First-principles data

1. clean (111) surface of copper, reaction HfCl4 → HfCl3* + Cl* at a full inhibitor layer of pivalic acid (bound by tBuCOOH → C5H9O2* + ½ H2; 3.4 per nm²), less one molecule per cell,, surface cell area 1.48 nm²: r2SCAN+rVV10 (remark: the inhibitors move aside, over an unknown barrier) Bader atomic charge of the Cu atom taking part in the reaction, at the transition state -0.25 e, Bader atomic charge of the Hf atom taking part in the reaction, at the transition state 2.35 e, Bader atomic charge of the Cl atom taking part in the reaction, at the transition state -0.56 e